Computed values

| Crystal | Case | Method | Remark | Result |
|---|---|---|---|---|
| P-substituted 2H-MoS$_{2}$ (P63/mmc, 6.25% of the S sublattice, 2.3×10²¹ dopants/cm³) | bulk layered crystal, periodic array of neutral dopants, at the undoped r2SCAN+rVV10 lattice, no spin-orbit coupling | HSE06 on r2SCAN+rVV10 geometries | not checked against measurements | E$_{v}$(doped) − E$_{v}$(undoped) for the lowest sublevel of the split edge -0.683 eV; weight of the lowest split VBM level in the spectral function 17 %; shift of the second-lowest VBM sublevel (doped − undoped) 0.468 eV; spectral weight carried by the second-lowest component of the split valence band maximum 80 % |
| amorphous Ga-Zn-O with Ga:Zn = 1:5 | Zn atom (bonded to 3 O; to 4 O without the defect; 2.63 Å from the defect) at an O vacancy holding one H (charge +1; as H on metal; the missing O was bonded to 1 Ga and 2 Zn; nearest metals Ga at 1.9 Å, Zn at 2.0 Å, Zn at 2.6 Å, Zn at 2.8 Å and Zn at 2.9 Å) | DFT-r2SCAN | such values missed their lab check; a learned potential made the glass; includes a lasting rearrangement of the glass | ⁶⁷Zn quadrupole coupling constant (C_Q) 51.8 MHz; electric field gradient asymmetry parameter 0.64 |
| amorphous 3:1:1 indium-gallium-zinc oxide | H atom (neighbours Zn at 1.68 Å (which has 3 O), In at 1.84 Å (5 O); nearest O at 2.73 and 2.78 Å) at an O vacancy holding two H (charge 0; as two H on metals; the missing O was bonded to 3 In; nearest metals In at 2.0 Å, In at 2.2 Å, In at 2.5 Å, Zn at 2.6 Å and In at 3.6 Å) | HSE06 on r2SCAN geometries | such values missed their lab check, which had only other elements; a learned potential made the glass | C_Q (e²qQ/h) of ²H 0.074 MHz; electric field gradient asymmetry parameter 0.18 |
| gas-phase reaction e + VO$_{2}$(OH) → OH⁺ + VO$_{2}$ + 2e | - | PBE0-D3(BJ)//ωB97X-D3(BJ) | not checked against measurements | 0 K thermochemical threshold energy 17.40 eV |
| bare Ru(0001) against amorphous Si$_{3}$N$_{4}$ having 4.3 NH$_{2}$ and 4.3 NH sites per nm² | initial uptake of bis(2,4-dimethylpentadienyl)ruthenium after the inhibitor (dimethylamino)trimethylsilane (100 Pa; a full layer wherever it stays), precursor at 10 Pa | transition-state theory on r2SCAN+rVV10 (no better than guessing on published processes) | this method missed its lab check on sticking probabilities; first steps on ideal surfaces, not a film's selectivity; one patch of a glass that a learned potential made; the slab has a lower form; this approach missed its lab check on selectivity; uptake on Ru(0001) may be too high | base-10 logarithm of the uptake rate on Ru(0001) relative to Si$_{3}$N$_{4}$ at 150 °C 3.5; base-10 logarithm of the uptake rate on Ru(0001) relative to Si$_{3}$N$_{4}$ at 250 °C 1.2; base-10 logarithm of the uptake rate on Ru(0001) relative to Si$_{3}$N$_{4}$ at 350 °C -0.1 |
| gas-phase DEA reaction AlFBr + e⁻ → AlBr⁻ + F | - | r2SCAN-D4//ωB97X-D3(BJ) | not checked against measurements | 0 K thermochemical threshold energy 4.48 eV |
| Ta(CH$_{3}$O)(NH)* dissociation into Ta(CH$_{3}$O)* + NH* on the nitrogen-terminated (10$\bar{1}$1) surface of ε-TaN | - | optB88-vdW//rev-vdW-DF2 | the same calculation in rev-vdW-DF2 missed its lab check; the saddle has no imaginary mode on a rigid slab | intrinsic activation energy of the surface step, from the adsorbed reactant 0.74 eV |
| Si | boron–manganese defect pair (B$_{\mathrm{Si}}$–Mn$_{\mathrm{i}}$), charge 0, spin 2, about Cs symmetry, nucleus: Si with 4 Si at 2.35 to 2.36 Å, 4.8 Å from the atom with the most spin, mean of 2 alike | DD-PBE0 on HSE06 geometries | the isotropic part lacks core polarization | isotropic hyperfine constant a(²⁹Si) -4.09 MHz; anisotropic ²⁹Si hyperfine constant b (A∥ = a + 2b) -0.87 MHz |
| gas-phase dissociative electron attachment e⁻ + GeMe3Cl → GeMe3⁻ + Cl | - | r2SCAN-D4//ωB97X-D3(BJ) | not checked against measurements | 0 K thermochemical threshold energy 3.31 eV |
| low-density amorphous InGaZnO$_{4}$ (5.24 g/cm³) | 24 Zn atoms, defect-free, quenched sample 6 | LAK on r2SCAN geometries | such values missed their lab check; a learned potential made the glass | absolute zinc-67 quadrupolar coupling C_Q averaged over all zinc atoms 28.0 MHz; mean absolute ⁶⁷Zn quadrupolar coupling constant C_Q over the 3 sites coordinated by 3 O atoms 50.1 MHz; mean absolute ⁶⁷Zn quadrupolar coupling constant C_Q over the 18 sites coordinated by 4 O atoms 25.8 MHz; mean absolute ⁶⁷Zn quadrupolar coupling constant C_Q over the 3 sites coordinated by 5 O atoms 19.1 MHz |
| reaction RuCl2(CO)3(g) + 4 Al(CH3)3(g) → RuAl2(s) + 2 Al(CH3)2Cl(g) + 3 CO(g) + 8 CH3(g) | - | r2SCAN+rVV10//rev-vdW-DF2 | this method missed its lab check, putting depositions too far uphill | reaction energy (electronic) 10.65 eV; thermodynamic driving force as ΔG of reaction at 200 °C, each gas at 1 bar 4.75 eV; thermodynamic driving force as ΔG of reaction at 300 °C, each gas at 1 bar 3.69 eV; thermodynamic driving force as ΔG of reaction at 400 °C, each gas at 1 bar 2.65 eV |
| hydroxylated m-ZrO$_{2}$($\bar{1}$11) with 4.5 bridging OH/nm² | reaction [C2H5O]* + Ru(EtCp)2 → EtCp* + [C2H5O]Ru(EtCp) (Ru(EtCp)2 = bis(ethylcyclopentadienyl)ruthenium) at a full inhibitor layer of ethanol (bound by EtOH + OH* → C2H5O* + H2O; 4.5 per nm²), less one molecule per cell,, 1.33 nm² cell, gas at 10 Pa | transition-state theory on optB88-vdW//r2SCAN+rVV10 | not checked against measurements; a higher saddle may lie on the way; from a constrained structure, not a true saddle; the constraint may raise the top; with estimated vibrations | base-10 logarithm of the unimolecular rate constant from the adsorbed state in s⁻¹ at 250 °C -23.5 |
| non-crystalline Ta$_{2}$O$_{5}$ with 4.7 surface OH groups per square nanometer | reaction O-H* + Mo(C6H6)2 → O-Mo(C6H6)(C6H6·H)*, 1.27 nm² cell | optB88-vdW//r2SCAN+rVV10 | r2SCAN+rVV10 missed its lab check on barriers; a lower path may exist; one patch of a glass that a learned potential made; the slab has a lower form | E$_{a}$ from the adsorbed state 1.07 eV |
| Cd (single atom) / free-standing pristine 1L 1H-MoSe$_{2}$ | - | HSE06+rVV10 on r2SCAN+rVV10 geometries | not checked against measurements | cross-layer diffusion barrier starting at the landing site 4.71 eV |
| Ta in place of one Ni atom 4.2 Å below the Al/Ni-terminated NiAl(110) surface | - | rev-vdW-DF2 | - | vertical position of Ta above the clean surface's outermost atoms -4.04 Å; Ta off-centering distance 0.12 Å; shortest Ta–Al distance 2.61 Å; shortest Ta–Ni distance 2.79 Å; Bader charge on Ta -1.11 e; maximum host-atom displacement 0.26 Å |
| gas-phase ligand exchange between Pt(CH$_{2}$CHCH$_{2}$)$_{2}$ and Zn(C$_{2}$H$_{5}$)$_{2}$ to form Pt(CH$_{2}$CHCH$_{2}$)(C$_{2}$H$_{5}$) and Zn(CH$_{2}$CHCH$_{2}$)(C$_{2}$H$_{5}$) | - | ωB97M-V//ωB97X-D3(BJ) | not checked against measurements; the saddle lies below the separated products | activation enthalpy at 298 K relative to the separated reactants on the singlet surface 35.9 kJ/mol |